| crystal | symmetry | theory | formation energy [eV per atom] |
|---|---|---|---|
| Al3InS4Se2 | Cm | optB88-vdW | -1.06 |
| TaNi2Ga | P4/mmm, No. 123 | LDA | -0.36 |